Calculated properties

1. Bi2InSbTe6, freestanding sheet, biaxial in-plane strain ε = +0.5%: MACE-MPA-0 (machine-learned potential) strain energy 0.330 meV per atom, mean in-plane stress (σ_xx + σ_yy)/2 (negative in compression) 0.312 N/m
2. In3GaSe4 (Cm), +2.4% uniaxial strain along [010]: PBE+D3(BJ) strain energy 2.800 meV per atom, stress along the uniaxial loading direction (positive for tension) 1.309 GPa
3. ordered Sc0.75In0.25N (C2/m), under biaxial strain of -1% in the (001) plane: DFT-PBEsol strain energy 3.186 meV per atom, mean biaxial stress (tension positive) -4.436 GPa
4. β-K2Hg3Ge2S8, +3% [100] uniaxial strain: CHGNet 0.3.0 (machine-learned potential) strain energy 0.704 meV per atom, stress along the uniaxial loading direction (positive for tension) 0.293 GPa
5. ordered InP0.2As0.8 (Cm), (001) in-plane biaxial strain of -4.5%, no out-of-plane cell relaxation: GFN1-xTB (tight binding) strain energy 47.23 meV per atom, mean biaxial stress (tension positive) -6.684 GPa
6. Sb, sheet, +2% biaxial strain in its plane: DFT (LDA) strain energy 7.822 meV per atom, mean in-plane stress (σ_xx + σ_yy)/2 (negative in compression) 1.374 N/m
7. ScInAl2N4 (I-4), (001) in-plane biaxial strain of -3%, no out-of-plane cell relaxation: PET-OMAD-S (machine-learned potential) strain energy 27.08 meV per atom, mean biaxial stress (tension positive) -12.32 GPa
8. AgInSe2 (P4/nmm), under biaxial strain of +1.5% in the (001) plane: PET-OMAD-S (machine-learned potential) strain energy 3.057 meV per atom, mean biaxial stress (tension positive) 1.492 GPa
9. Pb2Sn2SeSTe2 (Pm), (001) in-plane biaxial strain of +1%, no out-of-plane cell relaxation: PET-OMAD-S (machine-learned potential) strain energy 1.599 meV per atom, mean biaxial stress (tension positive) 0.811 GPa
10. TiSn3S8 (R-3m), +3% [11-20] uniaxial strain: DFT-PBEsol strain energy 3.161 meV per atom, stress along the uniaxial loading direction (positive for tension) 1.629 GPa
11. CdZn2S3 (R3), under biaxial strain of +2% in the (0001) plane: Stillinger-Weber (force field) strain energy 8.034 meV per atom, mean biaxial stress (tension positive) 2.912 GPa
12. ilmenite-type NiTiO3, -1.2% [1-100] uniaxial strain: rigid-ion Morse (force field) strain energy 1.282 meV per atom, stress along the uniaxial loading direction (positive for tension) -3.312 GPa
13. Li2TaNbO6 (R3), (11-20) in-plane biaxial strain of -2.25%, no out-of-plane cell relaxation: PET-OMat-S (machine-learned potential) strain energy 10.83 meV per atom, mean biaxial stress (tension positive) -7.381 GPa
14. ordered Ge0.375Si0.625 (Amm2), (100) in-plane biaxial strain of +2%, no out-of-plane cell relaxation: GFN1-xTB (tight binding) strain energy 9.951 meV per atom, mean biaxial stress (tension positive) 3.288 GPa
15. ScSb3Se4Te2 (R3m), under biaxial strain of +1% in the (0001) plane: DFT (LDA) strain energy 1.554 meV per atom, mean biaxial stress (tension positive) 0.923 GPa
16. Hg2ZnTe3 (C2), under biaxial strain of -2% in the (100) plane: DFT-PBEsol strain energy 4.227 meV per atom, mean biaxial stress (tension positive) -1.251 GPa